PtBi2 (space group P31m), +2.4% biaxial strain in the (0001) plane, other dimensions held / PBE / electronic DOS in a window of about ±0.2 eV centered on the Fermi energy: 0.464 states/eV per atom / average in-plane stress (tensile positive): 2.478 GPa
Pt$_2$CuAl (space group #123) / PBE / electronic DOS in a window of about ±0.2 eV centered on the Fermi energy: 0.197 states/eV per atom / ⟨v$_F$⟩: 5.883 10⁵ m/s
Ti$_2$SSe$_3$ (space group #156) / GFN1-xTB (tight binding) (remark: doubtful: it relaxed to a cell whose proportions differ from the given one's by over 8%) / electronic DOS in a window of about ±0.2 eV centered on the Fermi energy: 0.714 states/eV per atom
Pt$_2$CoIrSi$_4$ (space group #6) / AM05 / electronic DOS in a window of about ±0.2 eV centered on the Fermi energy: 0.193 states/eV per atom